Calculated properties

| Compound | Symmetry | System | Functional | Remark | Average rate of phonon scattering by defects at 2 THz [ns⁻¹] | Average rate of phonon scattering by defects at 3 THz [ns⁻¹] | Average rate of phonon scattering by defects at 4 THz [ns⁻¹] | Average rate of phonon scattering by defects at 6 THz [ns⁻¹] | Average rate of phonon scattering by defects at 8 THz [ns⁻¹] | Average rate of phonon scattering by defects at 12 THz [ns⁻¹] |
|---|---|---|---|---|---|---|---|---|---|---|
| 4H-SiC | P63mc | Zr on C's site, 4H polytype, quasi-cubic (k) C site, charge +2, Zr relaxed off the site, no free-carrier scattering, 1e20 defects/cm³ | HSE06 (partly with r2SCAN force constants) + T-matrix and Boltzmann transport | the same calculation in r2SCAN missed its lab check on dopants that give free carriers; the defect's scattering is probably a little low; from a small supercell, whose images affect the defect strongly | 2.7 | 230 | 56 | 200 | 220 | 250 |